DFT results

Calculations on La2FeAlO6 (R-3) (reaction: release_O2) with the RPA on a reaction (on r2SCAN's orbitals, with some energies from r2SCAN+U) (remark: from its rivals) yield an energy to give off O2 by the RPA of 6.42 eV per molecule.